With PBEsol, we obtain for RuCu₂Ti (#216) a lowest optical phonon at the zone centre (negative if imaginary) of 158.8 cm⁻¹. With PBEsol, we obtain for CdHgS2 (P-4m2) (at 2 GPa) a lowest optical phonon at the zone centre (negative if imaginary) of 20.64 cm⁻¹. With MACE-MPA-0 (machine-learned potential), we obtain for Ti3VC2N2 (Cmmm) a lowest optical phonon at the zone centre (negative if imaginary) of 149.7 cm⁻¹. With r2SCAN+D3(BJ), we obtain for Sn₄ZrS₄Se₆ (#156) a lowest optical phonon at the zone centre (negative if imaginary) of 13.10 cm⁻¹. Calculations on Zr2SiAsTe2 (P-4m2) (on the lattice of Zr2GeAsTe2) with r2SCAN+D3(BJ) yield a lowest optical phonon at the zone centre (negative if imaginary) of 94.63 cm⁻¹. With CHGNet 0.3.0 (machine-learned potential), we obtain for Ni₅Al₃ (#65) ((010) plane strained biaxially by +3%) (remark: doubtful: it relaxed to a cell whose proportions differ from the given one's by over 8%) a lowest optical phonon at the zone centre (negative if imaginary) of 35.71 cm⁻¹. With GFN1-xTB (tight binding), we obtain for Sn3Ge5 (Amm2) a lowest optical phonon at the zone centre (negative if imaginary) of 38.44 cm⁻¹. Calculations on CaAsH (#11) with r2SCAN yield a lowest optical phonon at the zone centre (negative if imaginary) of 77.33 cm⁻¹.